Calculated properties

We ran PBEsol on Fe3GaBi (R-3m) (-0.8% biaxial strain in the (0001) plane) and found that its density of states within about 0.2 eV of the Fermi energy is 0.571 states/eV per atom, its spin polarisation near the Fermi level is 9.21 % and its maximum local spin moment is 2.128 μ_B.
We ran r²SCAN on Y2ScAlO6 (#187) (under biaxial strain of +1% in the (0001) plane, other dimensions fixed) and found that its lowest ω_opt(Γ) (< 0 if imaginary) is 104.6 1/cm.
When Sn2CGe (#160) is calculated with PBEsol, the ρ is 6.134 g/cm3, the mean nearest-neighbour (NN) spacing is 2.339 Å, the unit cell dimension a is 3.918 Å, the c-axis lattice parameter is 39.36 Å and the mean first-shell distance ⟨R⟩ for the Sn site is 2.386 Å.
We ran PBEsol on ordered In0.5Ga0.25Al0.25N (#8) ((001) plane strained biaxially by +2.4%) and found that its average volume per atom is 13 Å3/atom.
We ran TPSS on fct PtFe and found that its computed VBM–CBM gap is 0.0 eV.
When MnPd2Al (#139) is calculated with PBEsol (remark: not the ground state), the formation energy is -0.5 eV per atom.
When SrZnTe2 (#156) (at a pressure of 0.5 GPa) is calculated with LDA, the hole effective mass mh* harmonically averaged over directions is 0.622 mₑ.
We ran PBE on Ni2Cu2CdGe (#187) and found that its density of states within about 0.2 eV of the Fermi energy is 0.516 states/eV per atom.
When Y2F3Cl3 (#187) is calculated with r²SCAN+rVV10 (remark: doubtful), the hole effective mass mh* harmonically averaged over directions is 1.093 mₑ.
We ran PBEsol on GaP (#166) ((0001) plane strained biaxially by -1.5%) and found that its strain energy is 5.834 meV atom⁻¹ and its mean biaxial stress (tension positive) is -3.010 GPa.
When Sr2ZrPbO6 (#123) is calculated with SevenNet-l3i5 (machine-learned potential), the lowest ω_opt(Γ) (< 0 if imaginary) is -173.0 1/cm.
We ran PBEsol on BaZnCO3F2 (#176) ((10-10) plane strained biaxially by -3%) (remark: doubtful) and found that its hole effective mass mh* harmonically averaged over directions is 4.902 mₑ.
We ran MACE-MPA-0 (machine-learned potential) on AuNiIn (#194) and found that its average volume per atom is 16 Å3/atom.
When SnSi3O8 (Immm) is calculated with PBE, the bulk elastic modulus is 233 GPa.
When RuCo3 (#187) (at a pressure of 20 GPa) is calculated with PBEsol, the magnetization M is 0.0 μB/atom.
We ran SevenNet-0 (machine-learned potential) on GaAlNAs (#156) ((0001) plane strained biaxially by +2%) and found that its strain energy is 5.531 meV atom⁻¹ and its mean biaxial stress (tension positive) is 2.589 GPa.
When Co2NiSi6 (P-3m1) (at 6 GPa) is calculated with PBEsol, the average volume per atom is 12 Å3/atom.
When Bi2ScAlO6 (P4/mmm) is calculated with PBE, the unit cell dimension a is 3.968 Å, the c-axis lattice parameter is 7.783 Å, the ρ is 7.941 g/cm3, the mean nearest-neighbour (NN) spacing is 2.082 Å, the min. Bi–1NN distance is 2.729 Å and the largest Bi–ligand distance in the first coordination shell is 2.830 Å.
When BiSbS3 (#12) is calculated with PBE+D3(BJ), the hole effective mass mh* harmonically averaged over directions is 1.802 mₑ.
We ran PBE on IrNi3Ge2Si2 (Pm) (+2% biaxial strain in the (001) plane) and found that its average volume per atom is 14 Å3/atom.
When spinel ZnCr2O4 ((001) plane strained biaxially by -1.2%) is calculated with LDA+U (remark: not the ground state; doubtful: it includes the strain energy of another functional's geometry), the strain energy is 1.397 meV atom⁻¹.
When LiSbSe2 (#8) is calculated with PBE, the average volume per atom is 24 Å3/atom.
We ran PET-OMat-S (machine-learned potential) on ordered W0.5Mo0.5O3 (#123) and found that its Voigt–Reuss–Hill shear modulus is 127.5 GPa, its isotropic Young's modulus in the Voigt–Reuss–Hill (VRH) scheme is 317.1 GPa, its elastic stiffness c11 is 561.9 GPa, its elastic stiffness c12 is 29.43 GPa, its elastic stiffness c13 is 28.07 GPa and its elastic stiffness c33 is 561.5 GPa.
When ordered Hg0.5Zn0.5S (#156) ((10-10) plane strained biaxially by -0.5%) is calculated with Stillinger-Weber (force field), the strain energy is 0.458 meV atom⁻¹ and the mean biaxial stress (tension positive) is -0.662 GPa.